First-principles data

When the (001) face of B6Mg2Mn (space group C2/m, #12) (thickness t = 12.3 Å) is calculated with DFT-PBEsol, the density of states within about 0.2 eV of the Fermi level is 0.327 states/eV per atom, the spin polarisation near the Fermi level is 7.97 % and the largest spin moment on one atom is 2.243 μB.
We ran DFT-PBEsol on fluorite-type H2La (space group Fm-3m, #225) and found that its density of states within about 0.2 eV of the Fermi level is 0.318 states/eV per atom and its mean Fermi velocity is 5.073 10⁵ m/s.
We ran DFT-PBEsol on the (100) surface of CeIr2P2 (space group P4/nmm) (8.2 Å film) and found that its density of states within about 0.2 eV of the Fermi level is 1.157 states/eV per atom.
We ran DFT (LDA) on a thin (111)-oriented layer of Ni (approximately 10 Å thick, with Fe on the outermost Ni sites) and found that its density of states within about 0.2 eV of the Fermi level is 1.465 states/eV per atom, its spin polarisation near the Fermi level is -59.41 % and its largest spin moment on one atom is 2.372 μB.
When the (100) surface of CGeSi4 (space group Imm2) (7.2 Å film) is calculated with DFT-PBEsol, the density of states within about 0.2 eV of the Fermi level is 0.261 states/eV per atom.
We ran LDA+U on orthorhombic CuO2Sr and found that its density of states within about 0.2 eV of the Fermi level is 0.176 states/eV per atom.
We ran DFT-PBEsol on the (0001) surface of corundum V2O3 (space group R-3c) (7.1 Å film) (remark: doubtful) and found that its density of states within about 0.2 eV of the Fermi level is 0.572 states/eV per atom, its spin polarisation near the Fermi level is 5.75 % and its largest spin moment on one atom is 1.240 μB.
We ran DFT-PBE on the (110) face of Co2FePt (space group Pmmm, #47) (thickness t = 6.3 Å) and found that its density of states within about 0.2 eV of the Fermi level is 1.071 states/eV per atom, its spin polarisation near the Fermi level is -71.97 % and its largest spin moment on one atom is 2.770 μB.
When the (001) surface of orthorhombic CoTe2 (space group Pnnm) (3.9 Å film) is calculated with DFT-PBE (remark: doubtful), the density of states within about 0.2 eV of the Fermi level is 0.938 states/eV per atom and the largest spin moment on one atom is 0.000 μB.
We ran DFT (LDA) on the (10-10) surface of InBi (space group P63/mmc) (7.2 Å film) and found that its density of states within about 0.2 eV of the Fermi level is 0.524 states/eV per atom.
We ran DFT-r2SCAN on a (100) film of CaSi (about 11 Å thick, with Ba for the outermost Ca) and found that its density of states within about 0.2 eV of the Fermi level is 0.666 states/eV per atom.
We ran DFT-PBE on a thin (001)-oriented layer of CoFe2 (around 12 Å thick, {110} surface in the parent cubic setting) and found that its density of states within about 0.2 eV of the Fermi level is 0.793 states/eV per atom, its spin polarisation near the Fermi level is -55.55 % and its largest spin moment on one atom is 2.703 μB.
When the (11-20) face of CGe3 (space group R3m, #160) (thickness t = 5.4 Å) is calculated with DFT-r2SCAN, the density of states within about 0.2 eV of the Fermi level is 0.420 states/eV per atom.
When the (11-20) face of PtTe (space group R-3m, #166) (thickness t = 5.9 Å) is calculated with DFT-PBE, the density of states within about 0.2 eV of the Fermi level is 0.612 states/eV per atom.
We ran DFT-PBE on In2PSb (space group R3m) and found that its density of states within about 0.2 eV of the Fermi level is 0.041 states/eV per atom.
We ran DFT-PBEsol on the (110) surface of ZrHfN2 (space group P4/mmm) (4.5 Å film) and found that its density of states within about 0.2 eV of the Fermi level is 0.486 states/eV per atom.
We ran DFT (LDA) on the (111) face of CaF2-type CoSi2 (thickness t = 12.3 Å) and found that its density of states within about 0.2 eV of the Fermi level is 0.522 states/eV per atom.
We ran DFT-PBE on a thin (111)-oriented layer of Rh (approximately 9 Å thick, with Pt on the outermost Rh sites) and found that its density of states within about 0.2 eV of the Fermi level is 1.622 states/eV per atom.
We ran DFT-PBEsol on the (100) face of Si2TiW (space group Imm2, #44) (thickness t = 6.2 Å) and found that its density of states within about 0.2 eV of the Fermi level is 0.623 states/eV per atom.
We ran DFT-PBEsol on a thin (001)-oriented layer of Al2Cu3 (approx. thickness: 8 Å, orientation: {210} (parent cubic basis), substitution: Zn for outermost Al) and found that its density of states within about 0.2 eV of the Fermi level is 0.365 states/eV per atom.
When the (100) face of AuPb4Rh (space group I422, #97) (thickness t = 14.2 Å) is calculated with DFT (LDA), the density of states within about 0.2 eV of the Fermi level is 0.508 states/eV per atom.
We ran revPBE on a (0001) film of Al (about 12 Å thick, with Co for the outermost Al) (remark: doubtful) and found that its density of states within about 0.2 eV of the Fermi level is 0.682 states/eV per atom.
When a sheet of TiSeTe (space group P3m1) (1 layer) is calculated with DFT (LDA), the density of states within about 0.2 eV of the Fermi level is 0.460 states/eV per atom.
We ran DFT-r2SCAN on orthorhombic PtSi (space group Pnma) and found that its density of states within about 0.2 eV of the Fermi level is 0.218 states/eV per atom.